DFT results

Compound, Space group, Case, Theory, Remark, ⁵⁵Mn NQCC (eQV_zz/h) [MHz]
diamond cubic elemental silicon, No. 227, "substitutional Mn, charge -2, spin 5/2, about Td symmetry, nucleus: Mn with 4 Si at 2.43 to 2.44 Å, part of the defect and with the most spin", hybrid DFT (HSE06), not checked against measurements, 0.00